Computed values

AgLi3Te2 [No. 224] was studied in DFT-r2SCAN, where its formation energy equals -0.91 eV atom⁻¹. Within r2SCAN+rVV10, BiHf2 [No. 12] (NSP calculation) is found to have a formation energy of -0.20 eV atom⁻¹. Within r2SCAN+rVV10, La3AlC [Pm-3m] is found to have a formation energy of -0.28 eV atom⁻¹. InBa3N [No. 221] (NSP calculation) was studied in r2SCAN+rVV10, where its formation energy equals -0.53 eV atom⁻¹. Within r2SCAN+rVV10, SnF4 [Fdd2] is found to have a formation energy of -2.63 eV atom⁻¹. Experimentally, SnF4 (I4/mmm) has a formation enthalpy of -1188 kJ/mol, or -2.463 eV/atom (298.15 K). Pd6Ca2H [No. 160] was studied in DFT-r2SCAN, where its formation energy equals -0.53 eV atom⁻¹. Within HSE06+D3, NbGaN2 [No. 160] is found to have a formation energy of -0.71 eV atom⁻¹. Within DFT (LDA), Nb3TiS6 [No. 182] is found to have a formation energy of -1.42 eV atom⁻¹.